Computed values

BaMgNi₄P₄ [P4/mmm] / r2SCAN, for the best-conducting or the mean polarisation (remark: above a zero of ε1 at 1.86 eV that is too damped to count) / energy of the lowest plasmon for the best-conducting or the mean polarisation 16.86 eV
LuRhH3 [Pm-3m] / PBE / formation energy -0.5 eV/atom
HfNb3GaC3 [P3m1] / r2SCAN / formation energy -0.8 eV/atom
Hg₂TaS₂ [R-3m] / r2SCAN / spin polarisation of the current, negative for the minority spin 0.0 % / lowest plasma frequency of any direction 1.23 eV / highest plasma frequency of any direction 3.47 eV / resistivity times mean free path 21.0 10⁻¹⁶ Ω m² / resistivity times mean free path, along the best axis 14.9 10⁻¹⁶ Ω m² / resistivity times mean free path, along the worst axis 113.7 10⁻¹⁶ Ω m²
TiW₂Re [Fm-3m] / PBE / formation energy -0.2 eV/atom
HfTaNiP [P21/m] / r2SCAN / magnetic moment 0.0 μB/atom
LiBeN [P21/c] / r2SCAN / electronic permittivity 4.15 / lowest optical vibration 236 cm⁻¹ / highest vibration at Γ, with the longitudinal shift 1019 cm⁻¹ / polar coupling factor 1/ε∞ − 1/ε0 0.128
ReTc₅Sn₂As₁₂ [Cmc2₁] / HSE06 / calculated least direct gap 1.26 eV / calculated band gap with spin-orbit coupling 1.05 eV
Ca(N₃)₂ (calcium azide) [Ccce], gap: HSE06, wavelength: 546, thickness: 500 / an independent-particle absorption spectrum (r2SCAN, shifted to HSE06's gap) (remark: on HSE06's gap) / absorption coefficient at 546 nm 0.00 per μm / limiting solar efficiency of a film 500 nm thick 0.0 % / refractive index at 546 nm 1.97 / birefringence at 546 nm 1.019
Ca3WO6 [P21/c] / r2SCAN / electronic permittivity by r2SCAN 4.04
LiBeP [P4/nmm] / HSE06 / magnetic moment 0.0 μB/atom
LuGaF₆ [R-3], gap: HSE06, wavelength: 589, thickness: 500 / r2SCAN with independent particles and HSE06's gap, where absorption reaches 1 per μm (remark: by direct transitions alone, 0.14 eV above the indirect gap) / photon energy at which absorption reaches 1 per μm 9.11 eV